{"compound": "Cr6WSi", "space_group": "Pm-3", "method": "DFT (PBEsol)", "E_form [eV/atom]": 0.0}
{"compound": "Cs3ClBr2", "space_group": "P-3m1", "method": "r2SCAN meta-GGA", "me* [m_e]": 0.40}
{"compound": "Zr2Au4Cd3 intermetallic", "space_group": "P-3m1", "method": "r2SCAN meta-GGA", "cell length a [Å]": 4.730, "lattice parameter c [Å]": 8.999, "density [g cm⁻³]": 12.45, "mean NN distance [Å]": 2.862}
{"compound": "LiCa2AgCl6 (lithium calcium silver chloride)", "space_group": "R3", "system": "P = 0.5 GPa", "method": "DFT (PBEsol)", "volume per atom [Å3/atom]": 23}
{"compound": "Mg2MnCl6 (magnesium manganese chloride)", "space_group": "C2/m", "system": "AFM, alternating (010) planes", "method": "r²SCAN+rVV10", "density [g cm⁻³]": 2.648, "mean NN distance [Å]": 2.498}
{"compound": "TiMoGe", "space_group": "Pnma", "method": "OFR2", "calculated band-gap energy [eV]": 0.0}
{"compound": "Cu7Ru", "space_group": "Fm-3m", "method": "DFT (PBEsol)", "volume per atom [Å3/atom]": 12}
{"compound": "CuNbMo14 intermetallic", "space_group": "Cmmm", "method": "MACE-MPA-0 (machine-learned potential)", "bulk modulus B0 [GPa]": 281}